ZnSrPF (P4/nmm), substitutional germanium impurity at the phosphorus site (Ge_{P}), 1 of 8 replaced; GGA-PBE (remark: doubtful); net spin moment of the cell: 0.333 μB; largest spin moment on one atom: 0.050 μB
Rh3Ru7 (P3m1), substitutional iron impurity at the rhodium site (Fe_{Rh}) (site 2 of 3), with 16.7% iron; GGA-PBEsol (remark: doubtful); net spin moment of the cell: 1.604 μB; largest spin moment on one atom: 1.925 μB
ordered In0.5Ga0.5Se0.5Te0.5 (P-6m2), substitutional arsenic impurity at the tellurium site (As_{Te}), 1 of 8 replaced; PBE+D3 (remark: doubtful: the moment doesn't fit the electron count, so bands are partly filled on this k-mesh); net spin moment of the cell: 0.555 μB; largest spin moment on one atom: 0.085 μB
ordered Si0.5Ge0.5 (Imm2), neutral germanium vacancy defect (Vac_{Ge}), 32-atom supercell at -1.2% (110) epitaxial strain; GGA-PBE (remark: doubtful: the moment doesn't fit the electron count, so bands are partly filled on this k-mesh); net spin moment of the cell: 0.515 μB; largest spin moment on one atom: 0.042 μB
In3N2As (P63mc), Si substituting for As, 25% Si; PBE+D3(BJ) (remark: doubtful); net spin moment of the cell: 0.010 μB; largest spin moment on one atom: 0.003 μB
Nb2YLaO8 (C2), substitutional zirconium impurity at the niobium site (Zr_{Nb}) (site 2 of 2), with 25% zirconium; GGA-PBE; net spin moment of the cell: 0.950 μB; largest spin moment on one atom: 0.189 μB
SnZrS4 (P3m1), substitutional antimony impurity at the sulfur site (Sb_{S}) (site 4 of 4), 1 of 16 replaced; PBE+D3(BJ) (remark: doubtful: the moment doesn't fit the electron count, so bands are partly filled on this k-mesh); net spin moment of the cell: 0.724 μB; largest spin moment on one atom: 0.137 μB
ordered Ge0.5Si2.5N4 (Pm), neutral silicon vacancy defect (Vac_{Si}) (site 4 of 5), 28 atoms/cell; r²SCAN; net spin moment of the cell: 4 μB; largest spin moment on one atom: 0.649 μB
CdAl2O4 (I41/amd), Tl substituting for Cd, 1 in 4; HSE (remark: doubtful); net spin moment of the cell: 0.500 μB; largest spin moment on one atom: 0.159 μB
molybdenite (MoS2) (P6_3/mmc), substitutional iron impurity at the molybdenum site (Fe_{Mo}), 1 of 8 replaced; r²SCAN; net spin moment of the cell: 2 μB; largest spin moment on one atom: 2.445 μB
ordered In0.5Ga0.5P (R3m), substitutional cadmium impurity at the indium site (Cd_{In}) (site 2 of 2), biaxially strained by -1% in the (0001) plane ({111} in cubic notation), substituted fraction 1/8; GGA-PBE (remark: doubtful: the moment doesn't fit the electron count, so bands are partly filled on this k-mesh); net spin moment of the cell: 0.528 μB; largest spin moment on one atom: 0.054 μB
AgO4I (I-42m), substitutional tellurium impurity at the iodine site (Te_{I}), -1% biaxial strain in the (001) plane (indexed on the ordered cell), 12.5% Te doping; GGA-PBE (remark: doubtful); net spin moment of the cell: 0.999 μB; largest spin moment on one atom: 0.089 μB